DFT results

ZrHf₄N₄ (I4/m, #87), tungsten-for-hafnium substitution (W_Hf), 1 out of 16 by r²SCAN+SOC -> density of states within about 0.4 eV of the Fermi level 0.371 states/eV per atom
Rh₃ZrGe₂ (P6₃/mmc, #194) by SCAN -> density of states within about 0.4 eV of the Fermi level 0.307 states/eV per atom
ZrHf₂O (Pnna, #52) by HSE -> density of states within about 0.4 eV of the Fermi level 0.324 states/eV per atom
AlTi₃ (I4/mmm, #139), lead-for-aluminum substitution (Pb_Al), 1 out of 9 by TM -> density of states within about 0.4 eV of the Fermi level 1.084 states/eV per atom
La7Ir2Te2 (Imm2) by HSE -> density of states within about 0.4 eV of the Fermi level 0.757 states/eV per atom
W4Ge3Si5 (Amm2), Al substituting for Si (next to 3 Ge, 2 Si and 5 W), 20% Al by GGA-PBEsol -> density of states within about 0.4 eV of the Fermi level 0.254 states/eV per atom
HfCuP₂ (P4/nmm, #129) by vdW-DF3-opt2 -> density of states within about 0.4 eV of the Fermi level 0.283 states/eV per atom
InPt₂MgBa (I4̄m2, #119), germanium-for-indium substitution (Ge_In), 1 out of 5 by r²SCAN -> density of states within about 0.4 eV of the Fermi level 0.460 states/eV per atom